DFT results

| compound | symmetry | system | theory | remark | result |
|---|---|---|---|---|---|
| monoclinic HfO₂ | - | niobium on the hafnium site next to an interstitial nitrogen atom, charge +4, C1 symmetry, local vibrational mode: the highest of 2 | r2SCAN | its lab check passed, but had no case like this | mode frequency (harmonic) 1009 cm^-1; harmonic vibrational frequency with the defect's ¹⁴N replaced by ¹⁵N 985 cm^-1 |
| InGaZnO4 | P2/m | Ir on Ga's site, with its cations ordered, in its lowest form at each charge | r2SCAN | the supercell may bias an open shell's anisotropy; not checked against measurements | lowest eigenvalue of the elastic dipole tensor in charge state 0 (positive for lattice expansion) 4.1 eV; middle principal value of the elastic dipole tensor Pij at q = 0 (positive = expands the crystal) 6.2 eV; highest principal component of the elastic dipole tensor, P_max (charge state 0, positive for expansion of the host) 10.2 eV |
| monolayer GaSe-type AlS on a polar monolayer of CuInP2S6 | - | √3×√3 on 1×1 cells, rotated by 30°, the polar layer strained to fit, as the polar layer's dipole switches from away from GaSe-type AlS to toward it | optB86b-vdW | not checked against measurements | ΔE per unit area -1.36 meV/Å²; Δ[φ(vacuum above) − φ(vacuum below)] 0.897 V; change in the conduction band offset (GaSe-type AlS's edge minus the polar layer's) -0.558 eV; change in the mean electrostatic potential at GaSe-type AlS's atoms relative to the polar layer's 0.485 V |
| gas-phase dissociation MoCp2(OMe) → MoCp(OMe) + Cp | - | - | B2GP-PLYP-D3(BJ)//ωB97X-D3(BJ) | not checked against measurements | 0 K bond dissociation energy 3.39 eV |
| GaF₃(01-12) surface at a six-coordinate site | - | reaction Ga* + 3 F* + 3 Al(CH3)3(g) → Ga vacancy + Ga(CH3)3(g) + 3 AlF(CH3)2(g) at a top Ga atom (originally bonded to 6 F), 2.01 nm² cell | rev-vdW-DF2//r2SCAN+rVV10 | r2SCAN+rVV10 missed its lab check on which materials etch | overall reaction energy per removed atom 0.16 eV |
| Si(100)-p(2×2) (clean, buckled dimers) | - | band of the Si-Cl stretch of Cl bonded to Si (mixed with the motion of the slab's own bonds; one mode per cell) at the reacting site after the step SiMe3Cl → SiMe3* + Cl*, 1.2 nm² cell | PBEsol | not checked against measurements; the product may have lower forms; rough, from few k-points | integrated IR absorption intensity per cell, summed over both in-plane polarisations 23 km/mol |
| 4H-SiC(000-1) with single-bilayer steps and hydrogen passivation everywhere but the reaction site | - | reaction H(g) + F* → HF(g) (abstraction by a radical) at a surface Si atom at a step's edge, a neighbouring Si bears H, 2.62 nm² cell | r2SCAN+rVV10 | not checked against measurements | energy of the separated products relative to the separated reactants 0.74 eV |
| the gas-phase silylation WH2Cp2 + SiH4 → WH2(SiH3)Cp + CpH | - | - | ωB97X-D3(BJ) | - | first reactant's reacting W–C bond length 2.22 Å; Mayer bond order of the reacting W-C bond in the first reactant 2.46; first reactant's Hirshfeld charge on tungsten 0.17 e; internuclear distance of the reacting H–Si bond in the second reactant 1.48 Å; MBO of the reacting H–Si bond in reactant 2 0.96 |
| three-coordinated Si defect (2 × Si, 1 × O neighbors) near the interface of Si(001) with SiO₂ | - | 1.2 Å into the Si from interface 1, total charge 0, reaction: Si• + HF → Si-F + H | r2SCAN + transition-state theory with a kT/h prefactor | one path at one site in one model; the released atom ends up bonded, not free; more than one step, with one saddle converged; not checked against measurements | base-10 logarithm of the zero-point-corrected forward rate in s⁻¹ at 125 °C 4.5; base-10 logarithm of the zero-point-corrected forward rate in s⁻¹ at 400 °C 8.2; decadic logarithm of the ZPVE-corrected rate constant of the reverse reaction in s⁻¹ at 125 °C -10.3; decadic logarithm of the ZPVE-corrected rate constant of the reverse reaction in s⁻¹ at 400 °C -0.6 |
| exchange reaction ZrF₄(g) + AlH(CH₃)₂(g) → ZrHF₃(g) + Al(CH₃)₂F(g) | - | - | PBE0-D3(BJ)//ωB97X-D3(BJ) | not checked against measurements | heat of reaction ΔH at 298 K 26.4 kJ mol⁻¹ |
| fcc Cu Σ5 (310)[001] symmetric tilt grain boundary with Cl segregant | - | 1.24 solute atoms per nm² | r2SCAN | this method missed its lab check | ΔE_seg of the lowest-energy segregation site vs. the most stable bulk Cu site (negative = favourable) -1.25 eV |
| W(110) (clean surface) | - | C atom (bonded to 3 H and N; one of 2 alike) of intact adsorbed 1,3-dimethylimidazol-2-ylidene, coverage 0.88 per nm² | r2SCAN ΔSCF on r2SCAN+rVV10 geometries | its lab check passed, but had no case like this | C 1s binding energy (referenced to the Fermi level, calibrated to one measured line) 286.09 eV |
| N on O's site in amorphous In-Ga-Zn oxide (In:Ga:Zn = 4:1:1) | - | at an O site originally bonded to Ga at 1.82 Å, In at 2.11 Å, In at 2.17 Å | r2SCAN | a learned potential made the glass; not checked against measurements, and a related check on crystals missed; a single hole may be bound too weakly; one site in one model | effective correlation energy U 0.66 eV |
| dissociative electron capture by CF₃CF=CHF in the gas phase to give CHFCFCF₂⁻ and atomic fluorine | - | parent molecule: (Z)-1,2,3,3,3-pentafluoropropene | B2GP-PLYP-D3(BJ)//ωB97X-D3(BJ) | not checked against measurements | thermodynamic energy threshold E_thr at 0 K 3.63 eV |
| Rh | - | rhodium-vacancy-assisted migration of rhodium-site zirconium, path: the lowest for long-range travel | RPBE | the same calculation in PBEsol missed its lab check | migration volume (positive if pressure raises the barrier) 3.2 Å³; biaxial strain sensitivity of the activation energy for migration, (111) plane, tension positive, signed minimum over orientations -97 meV/%; rate of change of the diffusion barrier with equibiaxial tensile strain in the (111) plane, highest value over orientations -47 meV/%; minimum strain derivative of the migration barrier over orientations, uniaxial stress along [100] (tensile strain positive) -130 meV/%; max. dE_m/dε over orientations (uniaxial stress ∥ [100], tensile ε > 0) 59 meV/% |
| an adatom of Bi on free-standing monolayer GaS | - | - | rev-vdW-DF2 | not checked against measurements | binding energy of the free neutral atom to the sheet (positive if bound) 0.25 eV |
| arsenic dangling-bond site (2 Ga + 1 In back bonds) with extra H near the interface that Al₂O₃ forms with the (110) surface of In₀.₅Ga₀.₅As | - | 1.0 Å into the In0.5Ga0.5As from interface 2, the lower (110) face of In0.5Ga0.5As against Al2O3 | r2SCAN | one site in one model; a lower structure may be missing; not checked against measurements | binding energy (positive if bound) relative to interstitial H 8.0 Å into the In0.5Ga0.5As (Fermi level at the VBM of In0.5Ga0.5As) 0.77 eV; binding energy (positive if bound) relative to interstitial H 8.0 Å into the In0.5Ga0.5As (Fermi level at mid-gap of In0.5Ga0.5As) 0.77 eV; binding energy (positive if bound) relative to interstitial H 8.0 Å into the In0.5Ga0.5As (Fermi level at the CBM of In0.5Ga0.5As) 0.77 eV |
| bare GaN(10-10) | - | C atom (in CH3; bonded to 3 H, and to Ga of the surface) of reacted InMe3 (split into CH3In (on Ga and N), CH3 (on N) and CH3 (on Ga)), coverage 1.01 per nm² | r2SCAN ΔSCF on r2SCAN+rVV10 geometries | its lab check passed, but had no case like this; other products may be lower | C 1s core-electron binding energy (CEBE) from the adsorbate-free substrate's vacuum level on a scale anchored to one measured line 288.26 eV |
| LaRhAs | I4₁md, no. 109 | r2SCAN structure | PBEsol | - | Sharvin conductance per unit area through the (001) plane 0.263 ×10¹⁵ S/m²; Sharvin conductance per unit area through the (100) plane 0.334 ×10¹⁵ S/m²; Sharvin conductance per unit area through the (110) plane 0.394 ×10¹⁵ S/m²; Sharvin conductance per unit area through the (101) plane 0.340 ×10¹⁵ S/m²; Sharvin conductance per unit area through the (111) plane 0.391 ×10¹⁵ S/m² |
| gas-phase electron-impact dissociative ionization Zn(NCO)₂ + e⁻ → NCO⁺ + Zn(NCO) + 2e⁻ | - | - | B2GP-PLYP-D3(BJ)//ωB97X-D3(BJ) | not checked against measurements | thermodynamic energy threshold E_thr at 0 K 16.20 eV |
| InAs | - | tantalum on the indium site, charge +2, no free-carrier scattering, 1e20 defects/cm³, 300 K, relaxation-time approximation | HSE06 (partly with r2SCAN force constants) + T-matrix and Boltzmann transport | the same calculation in r2SCAN missed its lab check on dopants that give free carriers; the defect's scattering is probably a little low; the change in the bonds probably reaches beyond the atoms calculated; from a small supercell, whose images affect the defect strongly | frequency below which phonons contribute 50% of κL 0.86 THz; MFP below which phonons contribute 50% of the lattice thermal conductivity 450 nm |
| gas-phase reaction SiCl3N(CH3)2 → SiCl3NCH3 + CH3 | - | - | r2SCAN+rVV10//PBE0-D3(BJ) | - | ΔH_rxn at 298 K 328.1 kJ mol⁻¹ |
| gas-phase dissociative ionization e⁻ + Mo(MeCp)(CO)(NO) → Mo(MeCp)(NO)⁺ + CO + 2 e⁻ | - | - | r2SCAN-D4//ωB97X-D3(BJ) | not checked against measurements; the double hybrid and the other functionals disagree | thermodynamic energy threshold E_thr at 0 K 8.60 eV |
| TiN | Fm-3m, no. 225 | densely packed B-step with triangular microfacets on the N termination of the (111) surface, unreconstructed, one layer high, from the vicinal (332) surface with terraces 13.8 Å wide, lowest-energy edge termination in PBEsol at midway chemical potentials, whose least coordinated atom is N with 3 neighbours, with 0.67 fewer N atoms per period than the crystal and its terraces would have | RPBE on rescaled PBEsol geometries | such dipoles came out smaller than the few measured ones | electric dipole moment of one repeat length of step (positive for work function change ΔΦ < 0) 1.612 D |
| YAG (Y3Al5O12) | Ia-3d | Hf on Al's site, on the 16a site with 6 O neighbours at a mean 1.92 Å | r2SCAN | this charge state isn't settled | hafnium Bader net charge at a total defect charge of +1 2.71 e; hafnium Bader net charge at a total defect charge of -1 2.33 e |
| cristobalite-like GeSe₂ | I-42d, no. 122 | interstitial silicon atom | r2SCAN+rVV10 with HSE06 band edges | a lower state may be missing; a further charge may be stable | highest stable charge q 2 e; lowest stable charge state -2 e |
| Ge(111), with one H on each top Ge atom | - | etch step (*Ge)3GeH + H2O(g) → (*Ge)2GeH(OH) + *GeH (H2O breaking the Ge-Ge back bond), 1.25 nm² cell | HSE06-D3(BJ)//r2SCAN+rVV10 | its k-points omit Γ, so the gap may be too wide | calculated HOMO–LUMO gap of the thin slab before the step, including surface states 1.82 eV; slab valence band maximum (VBM) including surface states, relative to vacuum, before reaction -4.86 eV; energy of the lowest unoccupied state of the initial slab, referenced to vacuum -3.04 eV; calculated thin-slab energy gap at the reaction saddle point, taking surface states into account 1.76 eV; calculated post-reaction thin-slab bandgap (products adsorbed, surface states included) 1.88 eV |
| gaseous GeF(NH2) | - | name: amidofluorogermanium | ωB97M-V//ωB97X-D3(BJ) | - | GS spin multiplicity 1 |
| WSi2 | I4/mmm | interstitial Al | RPBE on r2SCAN geometries | not checked against measurements; may not be converged with the cell's size; it pushes an atom of Si off its site | solution energy of Al relative to bulk Al 5.67 eV |
| hydrogenated amorphous carbon (a-C:H) with 36% H (modelled as C96H54) | - | one Ar atom, at one cell's lowest site, centred 2.4 Å from the nearest atom of the undisturbed glass, closest contact Ar to H 2.55 Å, at rest | r2SCAN+rVV10 | the glass is a bond-switching model | highest harmonic vibrational wavenumber of the guest in the rigid glass 150 cm^-1; 2nd highest harmonic frequency from the guest-only partial Hessian 110 cm^-1; harmonic vibrational frequency of the guest's 3rd highest mode with the glass atoms frozen 50 cm^-1 |
| gas-phase dissociative ionization e⁻ + SiH(NHtBu)2 → Si(NHtBu)2 + H⁺ + 2 e⁻ | - | - | ωB97M-V//ωB97X-D3(BJ) | not checked against measurements | thermodynamic energy threshold E_thr at 0 K 15.04 eV |
| cubic In₂O₃ | - | strontium on the indium site, on the 8a site with 6 O neighbours at a mean 2.18 Å | r2SCAN | this charge state isn't settled | strontium Bader net charge at a total defect charge of +2 1.59 e; strontium Bader net charge at a total defect charge of -1 1.59 e |